Calculated properties

Compound & Symmetry & Theory & Mean Bader basin volume V$_{Bader}$ of Tm [Å³] & Mean Bader basin volume V$_{Bader}$ of Ti [Å³] & Mean Bader basin volume V$_{Bader}$ of Ge [Å³] \\
\hline
tetragonal TmTiGe & P4/nmm, No. 129 & r2SCAN & 17.2 & 14.3 & 29.3 \\